DFT results

| formula | symmetry | system | functional | remark | result |
|---|---|---|---|---|---|
| alpha-quartz SiO₂ | P3₂21 | H–Al defect pair (Hᵢ–Al_Si), charge +1, spin 1/2, about C1 symmetry, nucleus: O with 2 Si at 1.59 to 1.63 Å, 2.62 Å from the atom with the most spin | PBEsol on HSE06 geometries | HSE06, which gave the structure, may spread the hole too far | ¹⁷O isotropic hyperfine coupling constant -0.37 MHz; anisotropic ¹⁷O hyperfine coupling constant b (A∥ = a + 2b) -5.62 MHz; ¹⁷O nuclear quadrupole coupling e²Qq/h -4.88 MHz; local spin population from Voronoi analysis 0.033 electrons |
| alpha-Al₂O₃ | R3̄c | Cu on the Al site, charge 0, spin 1, about C3 symmetry, nucleus: O with 3 Al at 1.84 to 1.95 Å and 1 Cu at 1.93 Å, 1.93 Å from the atom with the most spin, mean of 3 alike | PBEsol on HSE06 geometries | - | ¹⁷O isotropic hyperfine coupling constant -22.7 MHz; anisotropic ¹⁷O hyperfine coupling constant b (A∥ = a + 2b) -13.1 MHz; ¹⁷O nuclear quadrupole coupling e²Qq/h -3.58 MHz; local spin population from Voronoi analysis 0.151 electrons |
| monoclinic HfO₂ | - | H–Sn defect pair (Hᵢ–Sn_Hf), charge 0, spin 1/2, about C1 symmetry, nucleus: O with 1 H at 0.97 Å, 2 Hf at 2.14 to 2.24 Å and 1 Sn at 2.29 Å, 2.29 Å from the atom with the most spin | HSE06 | this charge is never the stable one | ¹⁷O isotropic hyperfine coupling constant -81.4 MHz; anisotropic ¹⁷O hyperfine coupling constant b (A∥ = a + 2b) -8.70 MHz; ¹⁷O nuclear quadrupole coupling e²Qq/h -6.39 MHz; ηQ 0.24; local spin population from Voronoi analysis 0.062 electrons; site-projected net spin of s character (PAW sphere) 0.009 electrons |
| bixbyite In₂O₃ | Ia3̄ | N in an interstitial position, charge +1, spin 1, about C1 symmetry, nucleus: O with 4 In at 2.16 to 2.26 Å, 2.78 Å from the atom with the most spin | PBEsol on HSE06 geometries | - | ¹⁷O isotropic hyperfine coupling constant -6.85 MHz; anisotropic ¹⁷O hyperfine coupling constant b (A∥ = a + 2b) -2.57 MHz; ¹⁷O nuclear quadrupole coupling e²Qq/h 1.99 MHz; local spin population from Voronoi analysis 0.052 electrons |
| InGaZnO₄ | P2/m | vacancy–N defect pair (V_Zn–N_O), Ga and Zn ordered in rows, charge -2, spin 1/2, on the O site with 2 Ga and 2 Zn at a mean 2.03 Å, about Cs symmetry, nucleus: O with 2 Ga at 1.82 Å and 1 Zn at 2.15 Å, 3.09 Å from the atom with the most spin | HSE06 | - | ¹⁷O isotropic hyperfine coupling constant -3.28 MHz; anisotropic ¹⁷O hyperfine coupling constant b (A∥ = a + 2b) -1.49 MHz; ¹⁷O nuclear quadrupole coupling e²Qq/h -5.42 MHz; ηQ 0.72; local spin population from Voronoi analysis 0.007 electrons; p-orbital spin population in the atom's PAW sphere 0.006 electrons |
| monoclinic ZrO₂ | - | Ge on the Zr site, charge -1, spin 1/2, about C1 symmetry, nucleus: O with 1 Ge at 1.84 Å and 2 Zr at 2.10 to 2.17 Å, 1.84 Å from the atom with the most spin | r2SCAN on HSE06 geometries | this charge is never the stable one; in a test radical the isotropic part was over 25% off the all-electron value | ¹⁷O isotropic hyperfine coupling constant -62.5 MHz; anisotropic ¹⁷O hyperfine coupling constant b (A∥ = a + 2b) -12.8 MHz |